Simulation summary

Crystal & Space group & Method & ρ [g/cm3] & Energy above the convex hull of competing phases [meV per atom] & Energy of cohesion [eV/atom] \\
\hline
Rb$_{2}$S$_{4}$W & P2$_{1}$/m & r2SCAN & 3.60 & 9 & 4.21 \\
ClLuO$_{4}$W & C2/m & PBE & 6.25 & 7 & 6.36 \\